r2SCAN+rVV10 run on bilayer of BiTeCl (Te-Bi-Cl from the bottom) on BiTeCl (Cl-Bi-Te from the bottom) in AcB BaC stacking, stacking sequence read from the bottom up, capital letters denote anions (remark: not checked against measurements) finished: energy above the AcB CbA stacking = 87.14 meV per unit cell, van der Waals gap (distance between facing atomic planes) = 4.125 angstrom
rev-vdW-DF2 run on bilayer of SnSSe (S-Sn-Se from the bottom) on SnSSe (Se-Sn-S from the bottom) in AcB AcB stacking, stacking sequence read from the bottom up, capital letters denote anions (remark: not checked against measurements; sensitive to the choice of valence shells) finished: energy above the AcB CbA stacking = -27.58 meV per unit cell, van der Waals gap (distance between facing atomic planes) = 2.798 angstrom